r²SCAN+rVV10 predicts that InGeTe3 (R-3) has a volume of 32 Å^3/atom.
rev-vdW-DF2 gives GaHgCl4 (C2/m, monoclinic) a volume of 30 Å^3/atom.
GGA-PBE predicts that RhLaGe (P4/nmm, tetragonal) has a volume of 22 Å^3/atom.
r²SCAN+rVV10 predicts that AuSrAs (P63/mmc, hexagonal) has a volume of 24 Å^3/atom.